{"formula": "Mg₃Ni₄Sc(1 1 0) slab", "sg": "P4/mmm, #123", "case": "slab thickness = 6.5 Å", "xc": "BLYP", "electronic density of states near the Fermi level (within about 0.2 eV) [states/eV per atom]": 0.596}
{"formula": "Al₈Cr", "sg": "I4/mmm, #139", "case": "neutral interstitial H, 27-atom host supercell, Cr-rich regime", "xc": "MACE-MPA-0 (machine-learned potential)", "E_f [eV]": 0.65}
{"formula": "C₃SiTiW(11-20) slab", "sg": "P3m1, #156", "case": "slab thickness = 7.9 Å", "xc": "HSE", "electronic density of states near the Fermi level (within about 0.2 eV) [states/eV per atom]": 0.250}
{"formula": "orthorhombic perovskite sodium uranate(V)", "case": "substitutional N impurity at the O site (4-fold site), substitution level 1/24", "xc": "r²SCAN", "remark": "doubtful: it includes the strain energy of another functional's geometry", "substitutional energy [eV]": 4.37}
{"formula": "As₂PtSi₃", "sg": "P1, #1", "case": "substitutional Ge impurity at the Si site (site 1 of 6), substitution level 1/18", "xc": "GGA-PBEsol", "substitutional energy [eV]": 0.24}
{"formula": "SrCuO4", "sg": "P-1", "case": "(001) surface, 12.2 Å film", "xc": "GGA-PBEsol", "work function Φ [eV]": 4.92}
{"formula": "AlGaO₂", "sg": "R-3m, #166", "xc": "GGA-PBEsol", "electronic density of states near the Fermi level (within about 0.4 eV) [states/eV per atom]": 0.037}
{"formula": "Mn₃Se₄Te₂", "sg": "P3m1, #156", "case": "substitutional S impurity at the Se site (site 3 of 4), substitution level 1/16", "xc": "r2SCAN+rVV10", "electronic density of states near the Fermi level (within about 0.4 eV) [states/eV per atom]": 0.343, "near-E_F spin polarization [%]": 70.61, "cell spin magnetic moment [μB]": 36.79, "maximum spin magnetic moment on a single atom [μB]": 3.541}
{"formula": "Cu₂GaLa₂", "sg": "P4/mbm, #127", "xc": "r2SCAN+D4", "E_form [eV atom⁻¹]": -0.30}
{"formula": "I₃MnRb", "sg": "P-1, #2", "case": "neutral interstitial Li, 30-site supercell, all Δμ = 0 relative to the elemental phases", "xc": "GGA-PBEsol", "E_f [eV]": -0.25}
{"formula": "BNi₂Sc", "sg": "P3₂12, #153", "case": "substitutional Pd impurity at the Ni site, substitution level 1/18", "xc": "HSE", "remark": "doubtful: it includes the strain energy of another functional's geometry", "substitutional energy [eV]": -0.31}
{"formula": "W4Mo4Si12GeC19", "sg": "R3m", "xc": "GGA-PBEsol", "electronic density of states near the Fermi level (within about 0.4 eV) [states/eV per atom]": 0.387}
{"formula": "Pd₃W", "case": "thin (100)-oriented layer, t_film ≈ 9 Å, surface ∥ parent {0001}_hex, Pt replacing the outermost Pd", "xc": "r²SCAN", "work function Φ [eV]": 5.35}
{"formula": "HfZrSn2S8", "case": "(100) film, about 12 Å thick, with Te for the outermost S", "xc": "HISS", "electron affinity (EA) [eV]": 5.06}
{"formula": "delafossite PdCoO2", "sg": "R-3m", "case": "Nb substituting for Co, 1 in 7", "xc": "r²SCAN", "remark": "doubtful: the average over energy may be far from the value at the Fermi level itself, and can even change the other way", "electronic density of states near the Fermi level (within about 0.4 eV) [states/eV per atom]": 0.364}
{"formula": "Ag₂AlCa₅", "sg": "Fmmm, #69", "case": "substitutional Ge impurity at the Al site, substitution level 1/4", "xc": "PET-OMat-S (machine-learned potential)", "substitutional energy [eV]": -0.93}